DFT results

[r2SCAN-D4//ωB97X-D3(BJ)] gas-phase dissociative electron attachment e⁻ + GeH3(NEtMe) → GeH2(NEtMe) + H⁻ (remark: not checked against measurements): 0 K thermochemical limit for the reaction = 2.49 eV
[B2GP-PLYP-D3(BJ)//ωB97X-D3(BJ)] gas-phase ion-pair formation e⁻ + GeMe2(OMe) → GeMe2⁺ + OCH3⁻ + e⁻ (remark: not checked against measurements): 0 K thermochemical limit for the reaction = 9.04 eV
[r2SCAN-D4//ωB97X-D3(BJ)] Cl⁺ fragment ion production via e⁻ + Zn(SiCl₃)Cl → Zn(SiCl₃) + Cl⁺ + 2e⁻ in the gas phase (remark: not checked against measurements): 0 K thermochemical limit for the reaction = 17.49 eV
[ωB97M-V//ωB97X-D3(BJ)] gas-phase dissociative ionization e⁻ + BF3(thf) → BF3 + THF⁺ + 2 e⁻, thf: tetrahydrofuran (remark: not checked against measurements): 0 K thermochemical limit for the reaction = 9.96 eV
[ωB97M-V//ωB97X-D3(BJ)] gas-phase dissociative ionization e⁻ + SnF4(SMe2) → SnF3(SMe2) + F⁺ + 2 e⁻ (remark: not checked against measurements): 0 K thermochemical limit for the reaction = 22.10 eV
[PBE0-D3(BJ)//ωB97X-D3(BJ)] the gas-phase ion-pair formation e⁻ + Si(nPr) → Si⁻ + nPr⁺ (rearranged) + e⁻ (remark: not checked against measurements): 0 K thermochemical limit for the reaction = 8.56 eV
[PBE0-D3(BJ)//ωB97X-D3(BJ)] gas-phase dissociative ionization e⁻ + TiCpMe2 → TiCpMe⁺ + CH3 + 2 e⁻ (remark: not checked against measurements): 0 K thermochemical limit for the reaction = 8.58 eV
[B2GP-PLYP-D3(BJ)//ωB97X-D3(BJ)] dissociative attachment process e + CrOF₂ → F + CrOF⁻ in the gas phase (remark: not checked against measurements; spin-contaminated): 0 K thermochemical limit for the reaction = 3.14 eV
[PBE0-D3(BJ)//ωB97X-D3(BJ)] gas-phase dissociative electron attachment e⁻ + AlH(NEtMe) → AlH + NEtMe⁻ (remark: not checked against measurements): 0 K thermochemical limit for the reaction = 2.00 eV
[B2GP-PLYP-D3(BJ)//ωB97X-D3(BJ)] the gas-phase dissociative electron attachment e⁻ + MoO(OMe)2 → MoO(OMe)⁻ + OCH3 (remark: not checked against measurements; a ground state's spin is unsure): 0 K thermochemical limit for the reaction = 3.09 eV
[B2GP-PLYP-D3(BJ)//ωB97X-D3(BJ)] gas-phase ion-pair formation e⁻ + SiMe3(CH2tBu) → SiMe2(CH2tBu)⁺ + CH3⁻ + e⁻ (remark: not checked against measurements): 0 K thermochemical limit for the reaction = 9.73 eV
[CCSD(T)//ωB97X-D3(BJ)] the gas-phase dissociative ionization e⁻ + GeMe(NH2)3 → Ge(NH2)3 + CH3⁺ + 2 e⁻ (remark: not checked against measurements): 0 K thermochemical limit for the reaction = 13.21 eV
[ωB97M-V//ωB97X-D3(BJ)] gas-phase dissociative ionization e⁻ + Nb(NtBu)H2 → NbH2⁺ (rearranged) + NtBu + 2 e⁻ (remark: not checked against measurements; unsure, as CCSD(T) disagrees): 0 K thermochemical limit for the reaction = 12.54 eV
[B2GP-PLYP-D3(BJ)//ωB97X-D3(BJ)] F⁺ fragment ion production via e⁻ + NiF₃ → NiF₂ + F⁺ + 2e⁻ in the gas phase (remark: not checked against measurements; an electronic state is unsure): 0 K thermochemical limit for the reaction = 18.96 eV
[PBE0-D3(BJ)//ωB97X-D3(BJ)] the gas-phase dissociative ionization e⁻ + Mo(NtBu)Cl2 → Mo(NtBu)Cl⁺ + Cl + 2 e⁻ (remark: not checked against measurements): 0 K thermochemical limit for the reaction = 11.51 eV
[ωB97M-V//ωB97X-D3(BJ)] NH₂⁻ + SiF₂ fragmentation channel in DEA to gaseous SiF₂(NH₂) (remark: not checked against measurements): 0 K thermochemical limit for the reaction = 1.71 eV
[B2GP-PLYP-D3(BJ)//ωB97X-D3(BJ)] the gas-phase dissociative electron attachment e⁻ + NbF4Cl → NbF3Cl + F⁻ (remark: not checked against measurements): 0 K thermochemical limit for the reaction = 1.78 eV
[B2GP-PLYP-D3(BJ)//ωB97X-D3(BJ)] WF₅⁺ + SH + 2e⁻ channel in electron ionization of gas-phase WF₅(SH) (remark: not checked against measurements): 0 K thermochemical limit for the reaction = 11.44 eV
[B2GP-PLYP-D3(BJ)//ωB97X-D3(BJ)] Br⁺ fragment ion production via e⁻ + SnOBr₂ → SnOBr + Br⁺ + 2e⁻ in the gas phase (remark: not checked against measurements): 0 K thermochemical limit for the reaction = 14.14 eV
[ωB97M-V//ωB97X-D3(BJ)] gas-phase ion-pair formation e⁻ + NEt → H2CN⁺ (rearranged) + CH3⁻ + e⁻, parent molecule: ethylnitrene (remark: not checked against measurements): 0 K thermochemical limit for the reaction = 8.31 eV
[PBE0-D3(BJ)//ωB97X-D3(BJ)] the gas-phase dissociative electron attachment e⁻ + GeMe(OMe)2 → GeMe(OMe)⁻ + OCH3 (remark: not checked against measurements): 0 K thermochemical limit for the reaction = 1.64 eV
[ωB97M-V//ωB97X-D3(BJ)] gas-phase ion-pair formation e⁻ + TiCpMe2 → TiMe2⁺ + Cp⁻ + e⁻ (remark: not checked against measurements; unsure, as CCSD(T) disagrees): 0 K thermochemical limit for the reaction = 8.98 eV
[CCSD(T)//ωB97X-D3(BJ)] dissociative attachment process e + CHF₂CHF₂ → H + CHF₂CF₂⁻ in the gas phase, parent molecule: 1,1,2,2-tetrafluoroethane (remark: not checked against measurements): 0 K thermochemical limit for the reaction = 2.78 eV
[r2SCAN-D4//ωB97X-D3(BJ)] the gas-phase ion-pair formation e⁻ + ZrO(OH)2 → ZrO(OH)⁺ + OH⁻ + e⁻ (remark: not checked against measurements): 0 K thermochemical limit for the reaction = 10.18 eV